At the HSE06 level, cubic Ca$_{8}$CoPt (space group Fm$\bar{3}$m) (remark: doubtful) shows an enthalpy of mixing ΔH$_{mix}$ from the Pm$\bar{3}$m end members Ca$_{4}$Co and Ca$_{4}$Pt of -4.863 meV atom⁻¹.